{"formula": "bare Mo(110) versus amorphous Si3N4 with 4.3 NH2 and 4.3 NH per nm²", "case": "initial uptake of MoCl5 after the inhibitor trimethoxy(phenyl)silane (100 Pa; a full layer wherever it stays), at 10 Pa precursor", "xc": "transition-state theory on r²SCAN+rVV10 (no better than guessing on published processes)", "remark": "this method missed its lab check on sticking probabilities; first steps on ideal surfaces, not a film's selectivity; one patch of a glass that a learned potential made; the slab has a lower form; this approach missed its lab check on selectivity; uptake on Mo(110) may be too high; uptake on Si3N4 may be too high", "log10 uptake rate on Mo(110) minus log10 uptake rate on Si3N4 at 250 °C": 0.0, "log10 uptake rate on Mo(110) minus log10 uptake rate on Si3N4 at 400 °C": 0.1, "log10 uptake rate on Mo(110) minus log10 uptake rate on Si3N4 at 550 °C": 0.5}